Simulation summary

- Ba3P4 (010) deposited on Cu2ZnSiS4 (010): r2SCAN+rVV10 work of separation per unit area 0.665 J m-2, shortest interatomic distance across the interface 2.21 angstrom, interfacial dipole -1.14 eV